| Crystal | Theory | Remark | Result |
|---|---|---|---|
| a-Si₀.₅₂Al₀.₂₉Y₀.₁₉O₁.₇₆ | r2SCAN with HSE06's shift | a learned potential made the glass | computed Tauc gap 6.60 eV; refractive index at 633 nm 1.639 |
| a-Si₀.₇₃B₀.₂₇O₁.₈₇ | r2SCAN with HSE06's shift | a learned potential made the glass | computed Tauc gap 8.10 eV; refractive index at 633 nm 1.458 |
| a-Se₀.₅₅Te₀.₂₅Ge₀.₂ | r2SCAN with HSE06's shift | a learned potential made the glass; this method failed a lab check: Tauc gap, between like materials | computed Tauc gap 1.23 eV |
| amorphous arsenic-antimony-sulfur (20 at.% As, 50 at.% Sb and 30 at.% S) | r2SCAN with HSE06's shift | a learned potential made the glass; this method failed a lab check: Tauc gap, between like materials | computed Tauc gap 0.485 eV |
| amorphous Si50Al40B10 oxynitride with 32% N | r2SCAN with HSE06's shift | a learned potential made the glass | computed Tauc gap 5.53 eV; refractive index at 633 nm 1.717 |
| amorphous Ge23S50Te27 | r2SCAN with HSE06's shift | a learned potential made the glass; this method failed a lab check: Tauc gap, between like materials | computed Tauc gap 1.22 eV |
| amorphous Zr59Nb23Bi18 oxide | r2SCAN with HSE06's shift | a learned potential made the glass | computed Tauc gap 4.05 eV; refractive index at 633 nm 2.264 |
| a-Ti₀.₆₁Pb₀.₃₉O₁.₆₁ | r2SCAN with HSE06's shift | a learned potential made the glass | computed Tauc gap 3.67 eV; refractive index at 633 nm 2.356 |
| a-HfSiOx (Hf:Si = 69:31) | r2SCAN with HSE06's shift | a learned potential made the glass | computed Tauc gap 5.76 eV; refractive index at 633 nm 1.913 |
| a-S₀.₅Te₀.₃₉Ge₀.₁₁ | r2SCAN with HSE06's shift | a learned potential made the glass; this method failed a lab check: Tauc gap, between like materials | computed Tauc gap 0.729 eV |
| a-Te₀.₅S₀.₃₅P₀.₁₅ | r2SCAN with HSE06's shift | a learned potential made the glass; this method failed a lab check: Tauc gap, between like materials | computed Tauc gap 0.750 eV |
| amorphous silicon aluminum yttrium oxynitride (Si₀.₃₈Al₀.₃₇Y₀.₂₅O₀.₆₇₆N₀.₆₇₆) | r2SCAN with HSE06's shift | a learned potential made the glass | computed Tauc gap 4.41 eV; refractive index at 633 nm 1.966 |
| a-Ta₀.₈₆Si₀.₁₄Ox | r2SCAN with HSE06's shift | a learned potential made the glass | computed Tauc gap 4.67 eV; refractive index at 633 nm 2.015 |
| amorphous Si50K30Zn20 oxide | r2SCAN with HSE06's shift | a learned potential made the glass | computed Tauc gap 4.42 eV; refractive index at 633 nm 1.526 |
| a-ZrTiOx (Zr:Ti = 58:42) | r2SCAN with HSE06's shift | a learned potential made the glass | computed Tauc gap 4.23 eV; refractive index at 633 nm 2.314 |
| amorphous Si93P7 oxide | r2SCAN with HSE06's shift | a learned potential made the glass | computed Tauc gap 7.66 eV; refractive index at 633 nm 1.477 |
| amorphous Ta58Bi34Si8 oxide | r2SCAN with HSE06's shift | a learned potential made the glass | computed Tauc gap 4.27 eV; refractive index at 633 nm 2.192 |
| a-Ti₀.₈₅Pb₀.₁₅Ox | r2SCAN with HSE06's shift | a learned potential made the glass | computed Tauc gap 3.72 eV; refractive index at 633 nm 2.425 |
| a-SiZrOx (Si:Zr = 75:25) | r2SCAN with HSE06's shift | a learned potential made the glass | computed Tauc gap 5.93 eV; refractive index at 633 nm 1.601 |
| amorphous lanthanum zirconium oxynitride (La₀.₆₄Zr₀.₃₆O₁.₄₄N₀.₁₆) | r2SCAN with HSE06's shift | a learned potential made the glass | computed Tauc gap 3.89 eV; refractive index at 633 nm 2.182 |
| amorphous silicon boron barium oxynitride (Si₀.₅₆B₀.₂₈Ba₀.₁₆O₀.₇₁₃N₀.₆₅₈) | r2SCAN with HSE06's shift | a learned potential made the glass | computed Tauc gap 4.86 eV; refractive index at 633 nm 1.747 |
| a-Bi₀.₆₁Si₀.₃₉O₁.₇ | r2SCAN with HSE06's shift | a learned potential made the glass | computed Tauc gap 3.81 eV; refractive index at 633 nm 2.066 |
| a-Se₀.₅Sb₀.₂₂Ge₀.₁₅Te₀.₁₃ | r2SCAN with HSE06's shift | a learned potential made the glass; this method failed a lab check: Tauc gap, between like materials | computed Tauc gap 1.26 eV |
| a-Zr₀.₆₄Zn₀.₃₆O₁.₆₄ | r2SCAN with HSE06's shift | a learned potential made the glass | computed Tauc gap 4.87 eV; refractive index at 633 nm 2.138 |
| amorphous Sb20Ag15As15Se50 | r2SCAN with HSE06's shift | a learned potential made the glass; this method failed a lab check: Tauc gap, between like materials | computed Tauc gap 1.11 eV |
| amorphous silicon yttrium aluminum oxynitride (Si₀.₄₉Y₀.₃Al₀.₂₁O₁.₃₁₃N₀.₂₈₈) | r2SCAN with HSE06's shift | a learned potential made the glass | computed Tauc gap 5.22 eV; refractive index at 633 nm 1.786 |
| a-Sb₀.₄₅Te₀.₃Si₀.₂Ge₀.₀₅ | r2SCAN with HSE06's shift | a learned potential made the glass; this method failed a lab check: Tauc gap, between like materials | computed Tauc gap 0.534 eV |
| amorphous Ge20Te45S35 | r2SCAN with HSE06's shift | a learned potential made the glass; this method failed a lab check: Tauc gap, between like materials | computed Tauc gap 0.842 eV |
| a-Ta₀.₅Ti₀.₄₂Nb₀.₀₈O₂.₂₉ | r2SCAN with HSE06's shift | a learned potential made the glass | computed Tauc gap 4.24 eV; refractive index at 633 nm 2.213 |
| amorphous Hf73Si11Ti11Ta5 oxide | r2SCAN with HSE06's shift | a learned potential made the glass | computed Tauc gap 4.35 eV; refractive index at 633 nm 2.055 |
| amorphous silicon boron oxynitride (Si₀.₉B₀.₁O₁.₄₁₈N₀.₃₅₅) | r2SCAN with HSE06's shift | a learned potential made the glass | computed Tauc gap 5.63 eV; refractive index at 633 nm 1.534 |
| amorphous Si68Al32 oxynitride with 15% N | r2SCAN with HSE06's shift | a learned potential made the glass | computed Tauc gap 5.83 eV; refractive index at 633 nm 1.614 |